First-principles data

[PET-OMAD-S (machine-learned potential)] cubic AuPbAs (P213, #198) (remark: without LO-TO splitting): top optical phonon = 181 cm⁻¹
[MACE-MPA-0 (machine-learned potential)] tetragonal AgPt4Zn3 (I4/mmm, #139) (remark: without LO-TO splitting): top optical phonon = 189 cm⁻¹
[DFT-HSE06] tetragonal ScNi2Zn (P4/mmm, #123) (remark: without LO-TO splitting): top optical phonon = 300 cm⁻¹
[SevenNet-l3i5 (machine-learned potential)] orthorhombic Rh5PtAl6 (Cmmm, #65) (remark: without LO-TO splitting): top optical phonon = 364 cm⁻¹
[PET-OMat-S (machine-learned potential)] tetragonal Au3Mg4 (I4/mmm, #139) (remark: without LO-TO splitting): top optical phonon = 302 cm⁻¹
[DFT-PBEsol] tetrataenite (FeNi) (remark: without LO-TO splitting): top optical phonon = 300 cm⁻¹
[rev-vdW-DF2] trigonal ordered InTe0.5Se0.5 (P3m1, #156) (remark: without LO-TO splitting): top optical phonon = 203 cm⁻¹
[DFT-PBEsol] tetragonal MnFe2PdPt2 (P4mm, #99) (remark: not the ground state; without LO-TO splitting): top optical phonon = 261 cm⁻¹
[DFT-PBEsol] cubic ordered SrTe0.75S0.25 (Pm-3m, #221), +1% uniaxial strain parallel to [001] (remark: without LO-TO splitting): top optical phonon = 149 cm⁻¹
[PET-OMat-S (machine-learned potential)] CoGaAl2 (Cmcm) (remark: without LO-TO splitting): top optical phonon = 395 cm⁻¹
[rVV10] triclinic C5H5BrNO4Re (P-1, #2), at 1 gigapascals (remark: without LO-TO splitting): top optical phonon = 3246 cm⁻¹
[DFT-PBEsol] tetragonal Cr7Ir (P4/mmm, #123) (remark: doubtful; without LO-TO splitting): top optical phonon = 330 cm⁻¹